First-principles data

When an ordered monolayer of the carboxylic acid C5H10O2 (R-COOH → RCOO* + ½ H2, R = butyl) on clean TiN(100) surface (2-molecule cell, 4.48 molecules/nm²) is calculated with r2SCAN+rVV10 on rev-vdW-DF2 geometries (remark: this kind of calculation missed its lab check; such changes were mostly too negative), the WF shift vs. uncoated substrate is 0.21 eV.